DFT results

## SnIn5Sb3Te (P1)
Boltzmann equation in r2SCAN+rVV10 results
remark: without scattering by electrons
κL,max/κL,min at 300 K (r2SCAN, BTE): 1.04
lattice thermal conductivity along the least conductive direction at 300 K (BTE, r2SCAN): 5.58 W m⁻¹ K⁻¹
orientation-averaged phonon thermal conductivity at 300 K from r²SCAN Boltzmann transport calculations: 5.69 W m⁻¹ K⁻¹

## PtTa (Pmma)
r2SCAN meta-GGA results
heat of formation: -0.67 eV atom⁻¹